Simulation summary

Crystal; Space group; Case; Theory; Remark; Result
interstitial Zr in amorphous Si3N4; -; charge state q = +2, lowest-energy site per supercell, averaged over supercells; r2SCAN meta-GGA; "a learned potential made the glass; the guest binds to a flaw of the glass in some cells"; "atoms-in-molecules (AIM) charge on Zr 2.30 e; total spin moment of the cell 0.0 μ_B"
zirconium interstitial in hydrogenated SiCN glass, 39 at.% hydrogen; -; charge state q = 0, lowest-energy site per supercell, averaged over supercells; r2SCAN meta-GGA; the glass is a bond-switching model; "atoms-in-molecules (AIM) charge on Zr 2.19 e; total spin moment of the cell 0.0 μ_B"
Ti2CN; I41/amd; vacancy-assisted Zr migration, ordered alloy, substitutional on the Ti site, paired with a Ti vacancy; r2SCAN meta-GGA; -; "Bader charge on Zr at the saddle point 2.06 e; m_Zr at the TS 0 μ_B; V_rel (saddle point) 11.0 Å3; closest Zr-N contact in the saddle-point configuration 2.18 Å; closest Zr-C contact in the saddle-point configuration 2.19 Å"
cubic Y2O3; -; pair made of Zr incorporated on the Y sublattice and Ge incorporated on the Y sublattice, charge -2, on the Y site with 6 O at 2.25 to 2.33 Å and the Y site with 6 O at 2.28 Å, atom: Zr with 6 O at 1.97 to 2.26 Å, part of the defect; r2SCAN meta-GGA; -; ground-state Bader charge of Zr 2.61 e
hexagonal La2O3; P-3m1; F on O's site next to Zr on La's site, charge +2, on the O site with 6 La at 2.73 Å, atom: Zr with 5 O at 2.04 to 2.17 Å, part of the defect; r2SCAN meta-GGA; -; ground-state Bader charge of Zr 2.54 e
(-111)-oriented monoclinic ZrO2 after surface hydroxylation (4.5 × 10¹⁴ OH/cm² in bridging sites); -; "surface Zr atom (bonded to 6 O, and to N of the adsorbate; 1.3 Å below the adsorbate-free surface's top heavy atom) beside intact adsorbed benzotriazole, coverage = 0.75/nm2"; r2SCAN on r2SCAN+rVV10 geometries; "at best metastable, as a reacted form is lower; a bond of the surface opens"; "Bader charge on Zr in the ground state 2.67 e; q_Bader(Zr) with the core hole (hole charge included) 2.71 e"
Al3Ru2; I4/mmm; vacancy-assisted Zr migration, from substitutional Zr on the Ru sublattice plus an Ru vacancy, the most stable pair having Zr on an Al site; r2SCAN meta-GGA; -; "QTAIM charge of Zr in the ground-state configuration 1.50 e; magnetic moment of Zr in the lowest-energy state 0 μ_B; relaxation volume Ω_rel of the lowest-energy state 10.9 Å3; nearest zirconium-ruthenium separation in the lowest-energy state 2.63 Å; nearest zirconium-aluminum separation in the lowest-energy state 2.81 Å"